Calculated properties

Within DFT-PBEsol, Au2HgSnSe4 (I-42m) is found to have a D_calc of 7.843 g cm⁻³, an avg. NN distance r_NN of 2.585 Å, a unit-cell parameter a of 6.058 Å, a unit-cell edge length c of 11.87 Å and a mean distance between the gold site and the 4 closest atoms of 2.562 Å.
Experiment gives AlP (F-43m) a density of 2.42 g/cm³. wurtzite AlP (P63mc) was studied in DFT-PBEsol, where its D_calc equals 2.343 g cm⁻³, its avg. NN distance r_NN equals 2.369 Å, its unit-cell parameter a equals 3.866 Å, its unit-cell edge length c equals 6.347 Å and its mean distance between the phosphorus site and the 4 closest atoms equals 2.371 Å.
Within DFT-PBE, lanthanum cobalt tin oxide (La2CoSnO6) (Fm-3m) is found to have a D_calc of 7.010 g cm⁻³, an avg. NN distance r_NN of 2.172 Å, a unit-cell parameter a of 8.054 Å and a mean distance between the tin site and the 6 closest atoms of 2.027 Å.
intermetallic Mg2Cd (Fm-3m) was studied in DFT-PBEsol, where its D_calc equals 3.619 g cm⁻³, its avg. NN distance r_NN equals 2.884 Å, its unit-cell parameter a equals 6.661 Å and its mean distance between the cadmium site and the 8 closest atoms equals 2.884 Å.
In the lab, Li3P (P63/mmc) shows a density of 1.43 g/cm³ (Na3As type, 298 K) and a = 4.273 Å (Na3As type). Within DFT-PBE, hexagonal Li3P (P63/mmc) is found to have a D_calc of 1.470 g cm⁻³, an avg. NN distance r_NN of 2.475 Å, a unit-cell parameter a of 4.228 Å, a unit-cell edge length c of 7.555 Å and a mean distance between the phosphorus site and the 11 closest atoms of 2.622 Å.
Within DFT-PBE, barium titanium tantalum oxide (Ba2TiTaO6) (P4/mmm) is found to have a D_calc of 7.343 g cm⁻³, an avg. NN distance r_NN of 2.184 Å, a unit-cell parameter a of 4.073 Å, a unit-cell edge length c of 8.172 Å and a mean distance between the titanium site and the 6 closest atoms of 2.048 Å.
Within DFT-PBE, ZnGePAs (I212121) is found to have a D_calc of 4.613 g cm⁻³, an avg. NN distance r_NN of 2.404 Å, a unit-cell parameter a of 5.596 Å, a length of lattice vector b of 5.643 Å, a unit-cell edge length c of 11.12 Å and a mean distance between the germanium site and the 4 closest atoms of 2.420 Å.
Within DFT-PBE, ordered Mg0.75Zn0.25O (P4/mmm) is found to have a D_calc of 4.308 g cm⁻³, an avg. NN distance r_NN of 2.124 Å, a unit-cell parameter a of 3.022 Å, a unit-cell edge length c of 8.538 Å and a shortest interatomic distance involving Zn of 2.137 Å.
Experiment gives MgCo2O4 (Fd-3m) a = 8.11 Å (spinel). magnesium cobalt oxide (MgCo2O4) (Fd-3m) (started as I41/amd) was studied in DFT-PBE, where its D_calc equals 5.031 g cm⁻³, its avg. NN distance r_NN equals 1.936 Å, its unit-cell parameter a equals 8.165 Å and its shortest interatomic distance involving Co equals 1.930 Å.
lead gallium bismuth oxide (Pb2GaBiO6) (P4/mmm) was studied in DFT-PBEsol, where its D_calc equals 9.721 g cm⁻³, its avg. NN distance r_NN equals 2.138 Å, its unit-cell parameter a equals 4.077 Å, its unit-cell edge length c equals 8.108 Å and its mean distance between the bismuth site and the 6 closest atoms equals 2.060 Å.
Within r2SCAN+D3(BJ), W4S3Se5 (Cm) (Cm order with 40% unlike pairs) is found to have a D_calc of 8.683 g cm⁻³, an avg. NN distance r_NN of 2.458 Å, a unit-cell parameter a of 26.27 Å, a length of lattice vector b of 3.249 Å, a unit-cell edge length c of 5.626 Å and a β (conventional cell) of 102.4 deg.
Within rev-vdW-DF2, ScBN2 (C2/m) is found to have a D_calc of 3.782 g cm⁻³, an avg. NN distance r_NN of 1.651 Å, a unit-cell parameter a of 11.18 Å, a length of lattice vector b of 2.696 Å, a unit-cell edge length c of 5.429 Å and a β (conventional cell) of 116.0 deg.